Computed values

| Crystal | System | Method | Remark | Result |
|---|---|---|---|---|
| Cl/Si(100)-(2×1) with Cl-Si-Si-Cl dimers | etch step (*Si)2(*SiCl)CCl + HCl(g) → (*Si)2CHCl + *SiCl2 (HCl breaking the C-Si dimer bond; C in place of the reacting Si atom), periodic slab with a lateral area of 1.18 nm² | HSE06-D3(BJ)//r2SCAN+rVV10 | not checked against measurements | initial-state adsorption energy Ead (negative for binding) -0.16 eV; reaction energy from separated reactants to product -1.43 eV |
| α-cristobalite SiO2(101) with single silanols (one OH per surface Si) at 4.9 per nm² | reaction O-Fe(iPr-amd)* + H2O → O-Fe(OH)* + HiPr-amd (co-reactant's ligand exchange; following O-H* + Fe(iPr-amd)2 → O-Fe(iPr-amd)* + HiPr-amd; the grafted Fe is bonded to one O and one OH of the surface; iPr-amd = N,N'-diisopropylacetamidinato), 1.63 nm² slab cell | ωB97M-V//r2SCAN+rVV10 | not checked against measurements | pre-reaction adsorption energy, negative when bound -0.69 eV; ΔE_rxn from the separated reactants to the separated products 0.81 eV; ΔE_rxn from the separated reactants to the separated products, at the most favourable site found 0.41 eV; energy of the adsorbed products relative to the separated reactants, before desorption -0.96 eV; desorption energy of the gaseous product 1.77 eV |
| Ge(100)-(2×1), with one H on each dimer atom | etch step (*Ge)Ge(OH)3 + H2O(g) → *GeH + Ge(OH)4(g) (H2O breaking the last Ge-Ge back bond; once the site has reacted with 2 H2O), 1.28 nm² cell | HSE06-D3(BJ)//r2SCAN+rVV10 with a ωB97M-V cluster correction | not checked against measurements | initial-state adsorption energy Ead (negative for binding) -0.43 eV |